Simulation summary

Calculations on Si–N hydrolysis at Si(NH₂)₂-NH in cyclic Si(NH₂)₂NH(SiH₂NH)₃ (silicon nitride cluster model, aq, H₃PO₄-assisted) (plus 3 explicit H2O, etchant conc. 1 M, proceeding associatively) with ωB97M-V/C-PCM//B3LYP-D4 (remark: this method missed its lab check) yield a relative Gibbs energy of intermediate 3 (adduct, 25 °C, separated reactants = 0) of -1.7 kJ mol⁻¹, a Gibbs free energy of the fourth intermediate (adduct) relative to the separated reactants at 25 °C of -22.3 kJ mol⁻¹, a ΔG of TS5 (Si–O cleavage) vs. separated reactants at 25 °C of 15.3 kJ mol⁻¹, a free energy of intermediate 5 (adduct) at 25 °C with respect to the separated reactants of -40.2 kJ mol⁻¹, a ΔG of the sixth saddle point relative to separated reactants, transfer of H, 25 °C of -4.9 kJ mol⁻¹ and a ΔG(INT6) vs. separated reactants (adduct, 25 °C) of -12.6 kJ mol⁻¹.
With LAK ΔSCF on r²SCAN geometries, we obtain for an In atom (with a share of the trapped electrons; neighbours O at 2.11, 2.15, 2.15 and 2.21 Å; nearest metal In at 2.86 Å; 3.98 Å from the defect) at interstitial H (charge -1; as a hydroxyl; nearest metals In at 2.5 Å, In at 2.6 Å, In at 2.8 Å, In at 3.0 Å and In at 3.3 Å) in amorphous indium-gallium oxide (3:1 In:Ga) (remark: not checked against measurements; a learned potential made the glass; it may ionize in a larger cell; metals trap two of the electrons, and in HSE06 such forms are almost never as stable as charge +1; without the cell's charged background, about 0.2 eV higher per unit of positive charge) an In 3d chemical shift in binding energy, referenced to the average of all In sites in the defect-free film of -0.30 eV.
Calculations on Sᵢ in orthorhombic Ni₂Si (Pnma, no. 62) (H₂S and H₂ partial pressures of 1 bar each, compound formation neglected) with r²SCAN+rVV10 on rescaled r²SCAN geometries (remark: not checked against measurements; the small cell strains the interstitial, raising its energy) yield a log10 of the sulfur solubility (atoms per host atom) at 100 °C of -64.2, a log10 of the sulfur solubility (atoms per host atom) at 400 °C of -36.9 and a log10 of the sulfur solubility (atoms per host atom) at 800 °C of -24.1.
Calculations on Er_{Sb} in rhombohedral Sb₂Te₃ with DD-RSH-CAM (remark: this method missed its lab check) yield an only stable charge state of 0.00 e.
With PBEsol + Landauer transport, we obtain for Ta_Al substitutional defect at the θ-CuAl₂ (211) twin interface (2.71 solutes per nm² of boundary) (remark: the same calculation in r2SCAN missed its lab check on pure metals' clean boundaries; may include another fault beside the boundary; the solute changed the boundary's structure; may not be converged) a solute contribution to the specific grain boundary resistance of 0.291 fΩ m², an ASR (area-specific resistance) of 1.16 fΩ m², a ⟨R⟩, average electron reflection probability of 53.3 % and a G/A (Landauer) of 0.4606 ×10¹⁵ S/m².
Calculations on Si self-diffusion along the Σ3 (111)[1-10] symmetric tilt grain boundary in diamond-cubic Si (charge 0) with DD-PBE0 (remark: not checked against measurements; its electronic state is unsure) yield a Si vacancy migration energy along [11̄0] of 0.35 eV and a Si vacancy migration energy along [112̄] of 0.35 eV.
With r²SCAN+rVV10, we obtain for the etch step (*O)3SiCl + HF(g) + NH3(g) → (*O)2SiClF + *OH + NH3(g) (HF breaking the Si-O back bond, with NH3 as the proton's relay) on low-cristobalite SiO₂(101) surface with 4.9 Cl per 100 Å² (1.63 nm² supercell) a ΔZPE‡ (relative to the adsorbed state) of -0.03 eV, a zero-point energy correction to the TS energy with respect to the isolated reactants of 0.13 eV, a vibrational zero-point term in the energy of co-adsorption of both unreacted molecules of 0.16 eV and a zero-point correction ΔE_ZPE to the energy of reaction from isolated reactants to isolated products of 0.11 eV.
With r²SCAN+rVV10, we obtain for a Si atom (in ClH2Si; bonded to 2 H and Cl, and to O of the surface) of reacted SiH2Cl2 (split into ClH2Si (on O) and Cl (on Al)) on bare amorphous Al2O3 (coverage 0.90 per nm²) (remark: one small patch, and a learned potential made the glass; other products may be lower) a Si–H bond length of 1.47 Å, a Si–Cl bond length of 2.06 Å, a silicon–oxygen bond distance to the surface of 1.66 Å and a height relative to the topmost heavy atom of the surface before adsorption of 1.3 Å.
Calculations on HfO₂ (polar orthorhombic Pca2₁) doped with Ca on 6.25% of the cation sublattice and charge-balanced by vacancies on 3.12% of O sites ((001) film, +2% biaxial strain, Hf₃₀Ca₂O₆₂ SQS cell, homogeneous polarization switching via Pbcm with O crossing the cation planes) with r2SCAN (remark: the same calculation in r2SCAN+rVV10 missed its lab check; real films switch at far lower fields) yield a homogeneous-switching coercive field from the path's steepest slope, forward of 19.2 MV/cm and an Ec (intrinsic, max. path slope, backward) of 19.1 MV/cm.
With r²SCAN+rVV10, we obtain for a surface O atom (bonded to H and 2 La, and to Al of the adsorbate; 0.2 Å above the adsorbate-free surface's top heavy atom) beside the adsorbed product of the step O-H* + AlMe3 → O-AlMe2* + CH4 on hydroxylated hexagonal La2O3(0001), with 10.0 OH per nm² (coverage 0.83 per nm²) (remark: one of several forms of this termination; the surface is metastable, as it has a lower form; the product may have lower forms) an O–H bond length of 0.96 Å, a minimum O–La bond length of 2.64 Å, a longest O–La bond length of 2.72 Å and an oxygen–aluminum bond distance to the adsorbate of 1.86 Å.
Calculations on the elementary step Co(CO)₂* → Co(CO)* + CO* over the Al/Co termination of CoAl(110) after deposition of 13.2 Al atoms per nm² (0.91 nm² surface supercell) with optB88-vdW//rev-vdW-DF2 (remark: this method puts whole depositions too far uphill) yield a ΔE_rxn (species adsorbed separately) of -0.48 eV.
Calculations on the product complex of the gas-phase ligand exchange Mo((CH3)3CN)2(N(CH3)2)2 + AlH(CH3)2 → MoH((CH3)3CN)2(N(CH3)2) + Al(N(CH3)2)(CH3)2 (multiplicity: singlet) with ωB97X-D3(BJ) yield a molybdenum–nitrogen distance for the bond that the reaction cleaves of 2.24 Å, a Mayer bond order for the molybdenum–nitrogen bond that undergoes cleavage in the reaction of 0.52, an aluminum–hydrogen distance for the bond that the reaction cleaves of 4.06 Å, a Mayer bond order for the aluminum–hydrogen bond that undergoes cleavage in the reaction of 0.00, a Mo–H distance (bond formed in the reaction) of 1.71 Å and a bond order (Mayer) of the Mo–H bond formed on going from reactants to products of 0.84.
With PW6B95-D3(BJ)//ωB97X-D3(BJ), we obtain for the reactant complex of the gas-phase protolysis Ni(EtCp)2 + N2H4 → Ni(NH2NH)(EtCp) + EtCpH (triplet; EtCpH: 1-ethylcyclopentadiene) (remark: not checked against measurements) a H(298 K) − ΣH(free reactants, 298 K) of -13.1 kJ mol⁻¹.
Calculations on the reaction MoO2(acac)2* → MoO(acac)2* + O* on Mo(321) (acac: acetylacetonate) with r²SCAN+rVV10//rev-vdW-DF2 (remark: this method puts whole depositions too far uphill) yield a ΔE_rxn (species adsorbed separately) of -1.65 eV.
Calculations on the protonolysis reaction SnCl₄ + CH₃C(O)OH → Sn(CH₃C(O)O)Cl₃ + HCl in the gas phase with CCSD(T)//ωB97X-D3(BJ) (remark: the same calculation in ωB97M-V missed its lab check on activation energies; its basis overbinds saddles with such heavy atoms, so the barrier is probably too low) yield a ΔH‡(298 K) relative to separated reactants on the singlet surface of 37.1 kJ mol⁻¹.
With LAK on r²SCAN geometries, we obtain for an O atom (bonded to 2 In, 1 Ga and 1 Zn; 2.45 Å from the defect) at an O vacancy holding one H (charge -1; as H on metal; the missing O was bonded to 2 In, 1 Ga and 1 Zn; nearest metals In at 1.8 Å, In at 2.2 Å, Ga at 2.4 Å, Zn at 2.8 Å and Zn at 3.4 Å) in a-InGaZnO (In:Ga:Zn = 2:1:3) (remark: such values missed their lab check; a learned potential made the glass; it may ionize in a larger cell; metals trap two of the electrons, and in HSE06 such forms are almost never as stable as charge +1; includes a lasting rearrangement of the glass; the sign means little, as η is near 1) a ¹⁷O quadrupolar coupling constant C_Q of -1.44 MHz.
With HSE06, we obtain for Pt_{Zr} in m-ZrO₂ (charge -3, spin 1/2, about C1 symmetry, nucleus: Zr with 7 O at 2.08 to 2.31 Å and 1 Pt at 2.79 Å, 2.79 Å from the atom with the most spin) (remark: hardly checked against measurements for such a metal; this charge is never the stable one; the isotropic part lacks core polarization) an axial hyperfine parameter b of ⁹¹Zr (defined by A∥ = a + 2b) of -0.54 MHz.
With PBEsol ΔSCF on r²SCAN+rVV10 geometries, we obtain for a Cl atom (in AlCl; bonded to Al; accepting an H bond from O) of the adsorbed product of the step O-H* + O-AlMeCl* → (O)2AlCl* + CH4 (earlier: AlMe2Cl monomer binds at O-H and loses Me as CH4) on amorphous InGaZnO4 with 6.9 OH per nm² (coverage 0.86 per nm²) (remark: its lab check passed, but had no case like this; one small patch, and a learned potential made the glass; the surface is metastable, as it has a lower form; the product may have lower forms) a Cl 2p3/2 binding energy (referenced to the vacuum level of the adsorbate-free surface, calibrated to one measured line) of 203.44 eV.
Calculations on the homogeneous gas reaction in which ScHBr₂ and AlH₃ swap ligands to yield ScH₂Br and AlH₂Br with PW6B95-D3(BJ)//ωB97X-D3(BJ) (remark: not checked against measurements) yield a heat of reaction ΔH at 298 K of 68.3 kJ mol⁻¹.
Calculations on Ga_i in amorphous Ta₃₉Al₁₄N₄₇ (initially placed in the largest voids and relaxed, averaged over sites) with r2SCAN (remark: not checked against measurements; a learned potential made the glass) yield a solution energy with respect to elemental bulk Ga of 1.80 eV.
With PBEsol ΔSCF on r²SCAN+rVV10 geometries, we obtain for a Cl atom (bonded to Hf of the surface) of the adsorbed product of the step TiCl3* → TiCl2* + Cl* (earlier: TiCl4 dissociates at its bond to Cl) on clean m-HfO₂(1̄11) (adsorbed at a surface density of 0.76 × 10¹⁴ per cm²) (remark: not checked against measurements; the product may have lower forms) a Cl 2p3/2 core-electron binding energy shift (ΔCEBE) relative to Cl bound to Ti in an isolated TiCl₄ molecule of -2.62 eV.
Calculations on the reaction Cl* + H* → HCl(g) (recombinative desorption) at two top atoms that face each other across a trough (Al-Cl and Sb-H) on otherwise unpassivated AlSb(110) surface (surface cell area 1.61 nm²) with ωB97M-V//r²SCAN+rVV10 (remark: not checked against measurements) yield a reaction energy to the separated products of 1.39 eV.
Calculations on cubic ZnS (F-43m) with In on 1.56% of the Zn sites (4.0×10²⁰ cm⁻³) (periodic array of neutral dopants, at the undoped r2SCAN lattice, no spin-orbit coupling) with TASK on r²SCAN geometries (remark: not checked against measurements) yield a mean energy of the minority-spin In s level in the conduction band (above the valence band edge) of 3.79 eV, a bottom of the minority-spin In s level in the conduction band (above the valence band edge) of 3.58 eV, a top of the minority-spin In s level in the conduction band (above the valence band edge) of 3.84 eV, a filling of the minority-spin In s level in the conduction band of 0.0 % and a share on In of the minority-spin In s level in the conduction band of 48 %.
Calculations on an O atom (neighbours Ga at 1.88 Å (which has 4 O), In at 2.14 Å (6 O), In at 2.23 Å (5 O), Ga at 2.24 Å (5 O)) in a-InGaZnO (In:Ga:Zn = 3:2:1) (undefected host, quenched structure no. 2, broadening width 1 eV, energies corrected to reproduce the experimental peak in ZnO) with LAK with a full core hole on r²SCAN geometries (remark: such values missed their lab check; a learned potential made the glass) yield a rising-edge energy at 0.25 Mb in the O K-edge absorption spectrum of 532.11 eV, a center of gravity of the O K-edge absorption from 528 to 548 eV of 538.78 eV, a X-ray absorption peak energy Ep (O K edge, 1st of 3 peaks) of 533.8 eV, an energy of the 2nd of 3 maxima in the oxygen K-edge X-ray absorption spectrum of 539.2 eV and an energy of the 3rd of 3 peaks in the O K-edge XAS spectrum of 546.2 eV.
Calculations on Ru(cymene)(chd) adsorbed on Ru(0001) precovered with 7.5 O per nm² (1.59 nm² cell, chd: 1,3-cyclohexadiene, cymene: p-cymene) with RPBE//rev-vdW-DF2 (remark: the same calculation in rev-vdW-DF2 missed its lab check on clean surfaces; includes a transfer of charge that depends on the cell, and is probably overstated; it binds differently on the clean surface) yield a change in adsorption energy relative to the clean surface (positive = weaker binding) of -0.97 eV.
With HISS, we obtain for a vacant O site near the interface of orthorhombic-phase Hf₀.₅Zr₀.₅O₂(100) on amorphous SiO₂ (0.3 Å into the orthorhombic Hf0.5Zr0.5O2 from interface 2, total charge 0, reaction: the O vacancy + H2 → 2 H on its cations) (remark: one path at one site in one model; an end point may not be fully relaxed; not checked against measurements) an EIS − E(site⁰) − E(H₂, gas) of 0.02 eV, a relative energy of the transition state (zero: separated neutral site and H₂ gas molecule) of 0.87 eV and an EFS relative to neutral site + H₂(g) of -0.75 eV.
Calculations on InP:B (F-43m, N_B = 3.1×10²⁰ cm⁻³, 1.56% of In sites) (periodic dopant array, charge state q = 0, cell fixed to the undoped r2SCAN+rVV10 lattice, no SOC) with TASK on r²SCAN geometries (remark: the same calculation in HSE06 missed its lab check) yield a calculated doping-induced change in the separation of the host-like conduction and valence band edges of -0.138 eV.
Calculations on the reaction CoH(PF3)3* → CoH(PF3)2* + PF3* on Co/Si-terminated CoSi2(110) with harmonic transition-state theory on rev-vdW-DF2 (remark: this method missed its lab check on barriers) yield a base-10 logarithm of the forward reaction rate constant in s⁻¹ at 200 °C of 5.1, a base-10 logarithm of the forward reaction rate constant in s⁻¹ at 300 °C of 6.6, a base-10 logarithm of the forward reaction rate constant in s⁻¹ at 400 °C of 7.6 and a log10 of the reverse rate coefficient in s⁻¹ per surface site at 300 °C, for unit coverages of the reacting species of 0.9.
With r²SCAN+rVV10//rev-vdW-DF2, we obtain for the reaction 19/7 Mo5Si3(s) + Mo((CH3)3CN)2(N(CH3)2)2(g) → 18/7 MoSi2(s) + Si3N4(s) + 12 MoC(s) + 15 H2(g) (remark: this method missed its lab check, putting depositions too far uphill) a ΔEel for the reaction of -2.81 eV, a Gibbs reaction energy at 200 °C, all gases at 1 bar each of -12.99 eV, a Gibbs reaction energy at 300 °C, all gases at 1 bar each of -14.38 eV and a Gibbs reaction energy at 400 °C, all gases at 1 bar each of -15.83 eV.
With r2SCAN, we obtain for an O atom (bonded to 4 In; to 3 In without the defect; 3.73 Å from the defect) at two interstitial H from a split H2 (charge 0; as one H on metal and a hydroxyl; the metals nearest to either H are In at 1.9 Å, In at 2.0 Å, In at 2.5 Å, In at 2.6 Å and In at 2.7 Å) in amorphous In-Ga-Zn oxide (In:Ga:Zn = 10:1:1) (remark: such values missed their lab check; a learned potential made the glass) a ¹⁷O quadrupolar coupling constant C_Q of 3.37 MHz and an EFG asymmetry parameter η of 0.69.
With PBEsol on HSE06 geometries, we obtain for a F_{O}-Al_{Ge} pair in alpha-quartz GeO₂ (P3₁21, no. 152) (charge +1, spin 1/2, about C1 symmetry, nucleus: Ge with 4 O at 1.73 to 1.75 Å, 4.03 Å from the atom with the most spin) (remark: HSE06, which gave the structure, may spread the hole too far; the isotropic part lacks core polarization) an isotropic ⁷³Ge hyperfine constant of 4.13 MHz and an anisotropic ⁷³Ge hyperfine coupling constant b (A∥ = a + 2b) of -0.07 MHz.
With harmonic transition-state theory on r²SCAN+rVV10//rev-vdW-DF2, we obtain for *N₂H₄ → *NH₂NH + *H on CO*-precovered Rh(111), 9.9 CO* nm⁻² (1.01 nm² surface supercell) (remark: the same calculation in rev-vdW-DF2 missed its lab check on clean surfaces' barriers; any barrier to entering the layer is left out; the slab's lower magnetic state isn't used) a base-10 logarithm of the reaction probability per incident gas molecule at 300 °C, if not blocked by the layer of 0.0.